Simulation summary

Q: What does CCSD(T)//PBE0-D3(BJ) give for the gas-phase reaction TaF4(NH2) → TaF4 + NH2 (remark: not checked against measurements)?
A: The bond dissociation enthalpy at 298 K is 411.2 kJ/mol.

Q: What does CCSD(T)//PBE0-D3(BJ) give for the gas-phase reaction SnH3(hmds) → SnH3 + hmds (hmds: bis(trimethylsilyl)amido) (remark: not checked against measurements)?
A: The bond dissociation enthalpy at 298 K is 343.8 kJ/mol.

Q: What does CCSD(T)//PBE0-D3(BJ) give for the gas-phase reaction BCl2(OSiH3) → BCl(OSiH3) + Cl (remark: not checked against measurements)?
A: The bond dissociation enthalpy at 298 K is 494.8 kJ/mol.

Task: estimate the ωB97M-V//PBE0-D3(BJ) result for the gas-phase reaction Ti(OMe)4(NH2Me) → Ti(OMe)4 + MeNH2 (remark: not checked against measurements).
Answer: bond dissociation enthalpy at 298 K 56.6 kJ/mol, Gibbs energy of reaction at 298 K and 1 bar 5 kJ/mol, Gibbs energy of reaction at 500 K and 1 bar -29 kJ/mol and Gibbs energy of reaction at 700 K and 1 bar -62 kJ/mol

Task: estimate the ωB97M(2)//PBE0-D3(BJ) result for the gas-phase reaction TaH4 → TaH3 + H (remark: not checked against measurements; spin-orbit coupling is treated only roughly).
Answer: bond dissociation enthalpy at 298 K 301.9 kJ/mol

Q: What does PBE0-D3(BJ) give for the gas-phase reaction MgCp(NiPr2) → MgCp + NiPr2 (remark: not checked against measurements)?
A: The bond dissociation enthalpy at 298 K is 280.5 kJ/mol and the reaction entropy at 298 K and 1 bar is 164 J/(mol K).

Task: estimate the ωB97M(2)//PBE0-D3(BJ) result for the gas-phase reaction IrCp(CO)(OH2) → IrCp(CO) + H2O (remark: not checked against measurements; a ground state's spin is unsure).
Answer: bond dissociation enthalpy at 298 K 94.8 kJ/mol

Q: What does ωB97M-V//PBE0-D3(BJ) give for the gas-phase reaction ZrCl → Zr + Cl (remark: not checked against measurements; spin-orbit coupling is treated only roughly; a ground state's spin is unsure)?
A: The bond dissociation enthalpy at 298 K is 454.7 kJ/mol, the Gibbs energy of reaction at 298 K and 1 bar is 427 kJ/mol, the Gibbs energy of reaction at 500 K and 1 bar is 408 kJ/mol and the Gibbs energy of reaction at 700 K and 1 bar is 389 kJ/mol.

Task: estimate the ωB97M-V//PBE0-D3(BJ) result for the gas-phase reaction AlMe(NMe2)2 → AlMe(NMe2) + NMe2 (remark: not checked against measurements).
Answer: bond dissociation enthalpy at 298 K 391.1 kJ/mol, Gibbs energy of reaction at 298 K and 1 bar 336 kJ/mol, Gibbs energy of reaction at 500 K and 1 bar 297 kJ/mol and Gibbs energy of reaction at 700 K and 1 bar 260 kJ/mol

Task: estimate the ωB97M(2)//PBE0-D3(BJ) result for the gas-phase reaction HfCl3(OSiH3) → HfCl2(OSiH3) + Cl (remark: not checked against measurements).
Answer: bond dissociation enthalpy at 298 K 507.9 kJ/mol

Q: What does PBE0-D3(BJ) give for the gas-phase reaction Al(iBu)Cl2 → AlCl2 + iBu (remark: not checked against measurements)?
A: The bond dissociation enthalpy at 298 K is 319.3 kJ/mol and the reaction entropy at 298 K and 1 bar is 180 J/(mol K).

Task: estimate the ωB97M(2)//PBE0-D3(BJ) result for the gas-phase reaction TaCl3(NH2)2 → TaCl2(NH2)2 + Cl.
Answer: bond dissociation enthalpy at 298 K 395.0 kJ/mol